Task: estimate the DFT-r2SCAN result for Zr4Ni4AlGaSb2 [I-4].
Answer: enthalpy of formation -0.8 eV/atom

Task: estimate the WC result for Zr3TiN [Pm-3m, No. 221].
Answer: enthalpy of formation -0.9 eV/atom

Task: estimate the DFT-PBEsol result for Y2C electride.
Answer: enthalpy of formation -0.3 eV/atom

Q: What does SevenNet-0 (machine-learned potential) give for W3V2C5 [P-6m2]?
A: The enthalpy of formation is -0.2 eV/atom.

Q: What does DFT-HSE06 give for AgCuGa2 [I-4m2, No. 119] (remark: doubtful: it includes the strain energy of another functional's geometry)?
A: The enthalpy of formation is 0.0 eV/atom.

Q: What does DFT-PBEsol give for In2GaAl2N5 [R3m]?
A: The enthalpy of formation is -0.6 eV/atom.

Q: What does DFT-HSE06 give for Mo3In [Cmmm, No. 65] (remark: doubtful: it includes the strain energy of another functional's geometry)?
A: The enthalpy of formation is 0.2 eV/atom.

Task: estimate the DFT (LDA) result for Ba3PtO4 [I4/mmm, No. 139] (remark: doubtful: it includes the strain energy of another functional's geometry).
Answer: enthalpy of formation -2.6 eV/atom

Q: What does MS0 give for SrCu2GeS3Se [P1]?
A: The enthalpy of formation is -0.8 eV/atom.

Task: estimate the DFT-PBEsol result for CaAgLaGa [F-43m, No. 216].
Answer: enthalpy of formation -0.4 eV/atom

Q: What does DFT-PBEsol give for Na2AcBiSe4 [P2/m]?
A: The enthalpy of formation is -1.2 eV/atom.

Task: estimate the PET-OMat-S (machine-learned potential) result for Al3NPAs [Imm2, No. 44].
Answer: enthalpy of formation -0.6 eV/atom

Task: estimate the DFT (LDA) result for Cu2Ga2SeS3 [C2, No. 5].
Answer: enthalpy of formation -0.6 eV/atom

Task: estimate the rev-vdW-DF2 result for Ti3Pt3GeSi2 [Imm2, No. 44].
Answer: enthalpy of formation -0.9 eV/atom

Q: What does r2SCAN+rVV10 give for Rb3HCl2 [P-3m1, No. 164]?
A: The enthalpy of formation is -1.6 eV/atom.

Q: What does DFT-HSE06 give for Ti3FeRh2 [P4/mmm, No. 123]?
A: The enthalpy of formation is -0.6 eV/atom.

Q: What does rSCAN give for In2PbBr6 [R3, No. 146] (remark: doubtful: it includes the strain energy of another functional's geometry)?
A: The enthalpy of formation is -1.0 eV/atom.

Task: estimate the DFT-PBEsol result for Li2SnGeS4 [Cm, No. 8].
Answer: enthalpy of formation -0.8 eV/atom

Task: estimate the DFT-PBEsol result for Cu2Ge3O8 [C2/m, No. 12] (remark: not the ground state).
Answer: enthalpy of formation -1.3 eV/atom

Q: What does MS1 give for KScSe2 [R-3m, No. 166]?
A: The enthalpy of formation is -1.8 eV/atom.

Q: What does DFT (LDA) give for InSbS3 [Cmc21, No. 36]?
A: The enthalpy of formation is -0.5 eV/atom.

Q: What does DFT-PBEsol give for IrNiGe2 [Pmc21, No. 26]?
A: The enthalpy of formation is -0.4 eV/atom.

Task: estimate the r2SCAN+D3(BJ) result for Al3BP3N [Pmm2].
Answer: enthalpy of formation -0.5 eV/atom

Q: What does PET-OMAD-S (machine-learned potential) give for VMo [P4/nmm, No. 129] ((4,4) superlattice)?
A: The enthalpy of formation is 0.0 eV/atom.